{"formula": "NbCr5", "sg": "Cmmm, No. 65", "xc": "DFT-PBEsol", "lowest zone-center optical phonon frequency (negative if imaginary) [cm-1]": 166.3}
{"formula": "CoAl8", "sg": "I4/mmm", "xc": "hybrid DFT (HSE06)", "lowest zone-center optical phonon frequency (negative if imaginary) [cm-1]": 107.9}
{"formula": "KLaIn2Cl6", "sg": "R3", "xc": "DFT-PBEsol", "lowest zone-center optical phonon frequency (negative if imaginary) [cm-1]": 43.29}
{"formula": "ordered PbHgS0.5Se1.5", "sg": "Cm, No. 8", "xc": "MACE-MPA-0 (machine-learned potential)", "remark": "doubtful: it relaxed to a cell whose proportions differ from the given one's by over 8%", "lowest zone-center optical phonon frequency (negative if imaginary) [cm-1]": -30.25}
{"formula": "LiLu2RuO6", "sg": "C2/m, No. 12", "xc": "SevenNet-l3i5 (machine-learned potential)", "lowest zone-center optical phonon frequency (negative if imaginary) [cm-1]": -63.82}
{"formula": "LaIrPb2", "sg": "Cmcm, No. 63", "xc": "PET-OMat-S (machine-learned potential)", "lowest zone-center optical phonon frequency (negative if imaginary) [cm-1]": -46.65}
{"formula": "C18H8B2N4O4", "sg": "P-1, No. 2", "case": "at 1 GPa", "xc": "r2SCAN+D3(BJ)", "lowest zone-center optical phonon frequency (negative if imaginary) [cm-1]": 39.92}
{"formula": "Sc2FeCo", "sg": "P4/mmm, No. 123", "xc": "MACE-MPA-0 (machine-learned potential)", "lowest zone-center optical phonon frequency (negative if imaginary) [cm-1]": 108.2}